Simulation summary

* C12H12CuN2O6 (Cc): r2SCAN+rVV10 per-atom electron population of the occupied C(2p) states 2.7, band center ε_2p − E_VBM of occupied C states -5.55 eV, per-atom electron population of the occupied O(2p) states 4.8, band center ε_2p − E_VBM of occupied O states -3.79 eV